Al1 Ga1 Pt1 in F-43m, wavelength: 633, thickness: 10 by PBEsol => lowest principal plasma energy 8.17 eV, reflectivity at 633 nm 86 %, negative of the ratio of the real to the imaginary part of the permittivity at 633 nm 3.21, perceptual lightness L* 91, a* value -9, CIE b* 45
CsAu2Zn in R-3m, wavelength: 633, thickness: 10 by r2SCAN+rVV10 => lowest principal plasma energy 1.52 eV, second-highest principal plasma energy divided by the highest 1, reflectivity at 633 nm 65 %, negative of the ratio of the real to the imaginary part of the permittivity at 633 nm 1.76, perceptual lightness L* 83, a* value 0.00
Sr1 Tl7 in Fm-3m, wavelength: 532, thickness: 10 by PBEsol => lowest principal plasma energy 6.34 eV, second-highest principal plasma energy divided by the highest 1, reflectivity at 532 nm 80 %, negative of the ratio of the real to the imaginary part of the permittivity at 532 nm 1.68, perceptual lightness L* 92, a* value 1
Cu1 F6 Hg2 Sb1 in P-31m by r2SCAN+rVV10 => lowest principal plasma energy 0.08 eV, solar-weighted absorptance of a planar surface 48 %, negative of the ratio of the real to the imaginary part of the permittivity at 633 nm 1.15, reflectivity at 633 nm 50 %
Ag3 B1 Cs2 H4 in P3 by r2SCAN+rVV10 => lowest principal plasma energy 0.25 eV, solar-weighted absorptance of a planar surface 44 %, negative of the ratio of the real to the imaginary part of the permittivity at 633 nm 1.38, reflectivity at 633 nm 58 %, visible light transmittance of a film 10 nm thick 90 %, reflectance difference between polarizations at 633 nm 71 points
half-Heusler MgAuSn by r2SCAN => lowest principal plasma energy 6.78 eV, solar-weighted absorptance of a planar surface 34 %, negative of the ratio of the real to the imaginary part of the permittivity at 633 nm 1.34, reflectivity at 633 nm 62 %, visible light transmittance of a film 10 nm thick 69 %
Ba2 C2 Ir1 in P-3m1, wavelength: 633, thickness: 10 by PBE => lowest principal plasma energy 2.22 eV, reflectivity at 633 nm 37 %, negative of the ratio of the real to the imaginary part of the permittivity at 633 nm 0.00, perceptual lightness L* 67, a* value 1, CIE b* 0.00
Cl3 Zr1 in R-3c by r2SCAN+D4 => lowest principal plasma energy 0.09 eV, negative of the ratio of the real to the imaginary part of the permittivity at 633 nm 0.00, reflectivity at 633 nm 36 %, solar-weighted absorptance of a planar surface 70 %
Li13Cu4Cl9 in Cmmm, wavelength: 729, thickness: 10 by r2SCAN => lowest principal plasma energy 0.00 eV, second-highest principal plasma energy divided by the highest 0.83, width of the transparency window above the lowest plasmon 0.14 eV, reflectivity at 729 nm 39 %, negative of the ratio of the real to the imaginary part of the permittivity at 729 nm 0.00, perceptual lightness L* 62
Ti₂AlC MAX phase, wavelength: 450, thickness: 10 by PBE => lowest principal plasma energy 2.08 eV, reflectivity at 450 nm 47 %, negative of the ratio of the real to the imaginary part of the permittivity at 450 nm 0.00, perceptual lightness L* 74, a* value -4, CIE b* 0.00
Ti2O3F in P4/mmm by r2SCAN+rVV10 => lowest principal plasma energy 1.84 eV, solar-weighted absorptance of a planar surface 54 %, negative of the ratio of the real to the imaginary part of the permittivity at 633 nm 0.00, reflectivity at 633 nm 53 %, reflectance difference between polarizations at 633 nm 46 points
Hf1 O25 Ta10 in P-4m2, wavelength: 633, thickness: 10 by r2SCAN => lowest principal plasma energy 0.04 eV, second-highest principal plasma energy divided by the highest 1, width of the transparency window above the lowest plasmon 2.51 eV, reflectivity at 633 nm 29 %, negative of the ratio of the real to the imaginary part of the permittivity at 633 nm 0.00, perceptual lightness L* 35